When C on O's site next to Ge on Si's site in α-quartz SiO2 (space group P3221) (charge 0, spin 1, about C1 symmetry, nucleus: Si with 3 O at 1.60 to 1.62 Å and 1 C at 1.79 Å, 1.79 Å from the atom with the most spin) is calculated with PBEsol on HSE06 geometries (remark: the isotropic part lacks core polarization), the isotropic ²⁹Si hyperfine coupling a is 18.9 MHz and the axial ²⁹Si hyperfine coupling b (A∥ = a + 2b) is -1.69 MHz. We ran rev-vdW-DF2//r²SCAN+rVV10 on the reaction CH3* + H* → CH4(g) (recombinative desorption) at the two atoms of one dimer (Ge-CH3 and Ge-H) on Ge(001)-(2×1):H surface, apart from the reacting sites (2.56 nm² surface cell) (remark: not checked against measurements) and found that its reaction energy (to the separated products) is 0.67 eV, its reaction energy (to the adsorbed products, before desorption) is 0.52 eV and its desorption energy of the gaseous product is 0.15 eV. When an O atom (bonded to 2 Ga and 1 Zn at 1.82 to 1.94 Å) (the lower in coupling of 2 such) in reduced-density amorphous InGaZnO4 (ρ = 4.75 g cm⁻³) (quenched structure 6, no defects) is calculated with HSE06 on r²SCAN geometries (remark: such values missed their lab check; a learned potential made the glass), the quadrupole coupling C_Q of ¹⁷O is 5.45 MHz. We ran PBEsol on HSE06 geometries on Vac_Si in hafnon (hafnium silicate) (charge -2, spin 1, about C2 symmetry, nucleus: Si with 4 O at 1.62 to 1.63 Å, 3.73 Å from the atom with the most spin, mean of 2 alike) (remark: this charge is never the stable one) and found that its net spin on the atom (in its Voronoi cell) is 0.011 electrons.